Calculated properties

Crystal & Symmetry & System & Functional & Remark & net magnetization [Bohr magnetons per atom] \\
\hline
PbCoS2 & P4/nmm & spins alternating (100) planes & r2SCAN & doubtful & 0.00 \\
VAu$_3$ & Pm$\bar{3}$m, #221 & - & PBEsol & - & 0.85 \\